NaTe (space group Pbam) by DFT-HSE06 -> calculated band gap 0.76 eV
AgMnTiTe₄ (space group Imma) by DFT-r2SCAN -> electronic DOS in a window of about ±0.4 eV centered on the Fermi energy 0.402 states/eV per atom, largest atomic spin magnetic moment 4.152 μB
HfSnS₂Te₂ (space group Imma), +2.4% biaxial strain in the (001) plane, other dimensions held by DFT-PBEsol -> calculated band gap 0.00 eV
LaRuSbO₆ (space group P312) by CHGNet 0.3.0 (machine-learned potential) -> V/N 14.1 Å³ per atom
Ta₃MoC₄ (space group I4/mmm) by DFT-PBEsol -> bulk modulus K 347 GPa
K₂TlInSb₂ (space group Cm) by LAK -> hole eff. mass (directional harmonic avg.) 0.591 m_e
Cu₂CdSiSe₃Te (space group Cm), at 0.5 GPa by DFT (LDA) -> calculated band gap 0.25 eV
ordered Sn₀.₅Ge₂.₅Pb (space group Pmm2), -2.25% uniaxial strain along [001] by DFT-PBEsol -> V/N 28.2 Å³ per atom
ordered Mg₀.₈Hg₀.₂Se (space group R3̄m) by DFT-PBEsol (remark: without LO-TO splitting) -> top zone-centre optical mode 318 cm⁻¹
ordered Sc₀.₂Al₀.₈N (space group Immm), -3.6% biaxial strain in the (001) plane by DFT-PBEsol -> hole eff. mass (directional harmonic avg.) 0.555 m_e, median optical excitation energy 8.450 eV, average of the two in-plane principal stresses (tension taken as positive) -24.54 GPa
Ta₄Co₇Ag (space group R3̄m), -3% uniaxial strain along [1-100] by DFT-HSE06 -> calculated band gap 0.00 eV
AuZn₅ (space group Cmmm) by DFT-HSE06 -> electronic DOS in a window of about ±0.2 eV centered on the Fermi energy 0.219 states/eV per atom